Calculations on Ag6TaVS8 (space group P-4m2, No. 115) (at T = 300 K) with r²SCAN+rVV10 yield a median heat-carrier MFP of 48 nm, a median group velocity of heat-carrying phonons of 1.6 km/s and a τ_median of heat-conducting phonons of 26 ps.

With r²SCAN+rVV10, we obtain for YBiTe3 (space group P21/m, No. 11) (at T = 600 K) a median heat-carrier MFP of 20 nm, a median group velocity of heat-carrying phonons of 1.4 km/s and a τ_median of heat-conducting phonons of 15 ps.

With r²SCAN and HSE06, we obtain for potassium hexafluoroiridate(V) (space group R-3, No. 148) a wavenumber of the most intense infrared band of 622 cm⁻¹, an integrated IR intensity (strongest peak) of 751 km/mol, a total integrated IR intensity of 1437 km/mol and a highest polar LO phonon frequency of 678 cm⁻¹.

Calculations on Ta2Ir2InSb (space group I-42d, No. 122) (at T = 300 K) with r2SCAN yield a phononic part of the thermal conductivity for heat flow along the crystallographic a axis of 17 W/m-K, a κL along b of 17 W/m-K and a lattice part of the thermal conductivity along c of 15 W/m-K.

Calculations on La2Rh3Sn5 (space group Ibam) with r2SCAN (remark: without LO-TO splitting) yield a highest optical phonon frequency at Γ of 226 cm⁻¹.

With HSE06 with spin–orbit coupling, we obtain for CB electrons in CuAlSiSe4 (space group I-4, No. 82) a thermopower at 600 K for a doping level of 1e+18 cm⁻³ of -636 μV/K, a thermopower at 600 K for a doping level of 1e+19 cm⁻³ of -438 μV/K, a thermopower at 600 K for a doping level of 1e+20 cm⁻³ of -244 μV/K and a thermopower at 600 K for a doping level of 1e+21 cm⁻³ of -100 μV/K.

Calculations on Na2PtS2 (space group Cmc21, No. 36) with r2SCAN yield a refractive index for light polarized along the a axis of 2.858, a refractive index nb (E ∥ b) of 2.045 and a n (E ∥ c) of 2.171.

Calculations on CaB2C2 (space group I4/mcm, No. 140) with HSE06 with spin–orbit coupling yield an intrinsic carrier density at 600 K of 7.9e+15 per cm³ and an intrinsic carrier density at 900 K of 3.7e+17 per cm³.